{"compound": "titanium disilicide", "system": "(001) thin film, about 9 Å thick, with Ta for the outermost Ti", "method": "PW91", "density of states within about 0.2 eV of the Fermi level [states/eV per atom]": 0.711}
{"compound": "orthorhombic GaSc₂N₃", "space_group": "Immm, no. 71", "system": "(010) slab, 4.5 Å film", "method": "SevenNet-0+D3(BJ) (machine-learned potential)", "surface energy [J/m²]": 1.42}
{"compound": "monoclinic ordered Si₀.₅Ge₀.₄₃₇₅Sn₀.₀₆₂₅", "space_group": "Cm, no. 8", "method": "MS2", "calculated widest gap near the Fermi level [eV]": 0.475, "calculated gap between filled and empty levels [eV]": 0.475}
{"compound": "tetragonal SiC₇", "space_group": "P4̄2m, no. 111", "system": "neutral vacant Si site, under +0.8% of biaxial strain in the (001) plane, 32-atom cell, C-rich", "method": "MACE-MPA-0 (machine-learned potential)", "formation energy [eV]": 5.48}
{"compound": "orthorhombic AuAg₃Cs₄O₄", "space_group": "Fmm2, no. 42", "method": "GGA-PBE", "remark": "doubtful: it includes the strain energy of another functional's geometry", "formation energy [eV per atom]": -0.81}
{"compound": "ScInGa2O6", "space_group": "R3", "method": "SevenNet-0 (machine-learned potential)", "elastic constant C44 [GPa]": 60.66}
{"compound": "CuPtHf₂", "system": "(110) thin film, about 9 Å thick", "method": "GGA-PBEsol", "density of states within about 0.2 eV of the Fermi level [states/eV per atom]": 0.944}
{"compound": "trigonal Zn₃SnMg₂S₃Se₃", "space_group": "P31m, no. 157", "system": "(101̄0) slab, 6.0 Å film", "method": "LDA", "electron affinity [eV]": 3.75}